Simulation summary

Formula & Case & Functional & Remark & Passivation reaction energy (negative if exothermic) exchanging atoms with α-rhombohedral B and Si (Fermi level at mid-gap of Al0.25Ga0.75N) [eV] \\
\hline
B-for-Si substitution at a Si dangling bond with three N back-bonds near the interface of Si$_3$N$_4$ on polar Al$_{0.25}$Ga$_{0.75}$N surfaces & Al$_{0.25}$Ga$_{0.75}$N(000$\bar{1}$)/a-Si$_3$N$_4$, N face, interface 2, distance 1.0 Å into a-Si$_3$N$_4$ & r²SCAN & one site in one model; not checked against measurements & 0.34 \\